We ran PBEsol on HSE06 geometries on the H-H pair (Hᵢ–Hᵢ) in cubic yttrium oxide (charge -1, spin 1/2, about C3 symmetry, nucleus: Y with 6 O at 2.25 to 2.34 Å, 4.44 Å from the atom with the most spin, mean of 3 alike) (remark: this charge is never the stable one; the isotropic part lacks core polarization) and found that its ⁸⁹Y Fermi contact coupling a_iso is -2.30 MHz and its anisotropic ⁸⁹Y hyperfine parameter b (A∥ = a + 2b) is -0.27 MHz.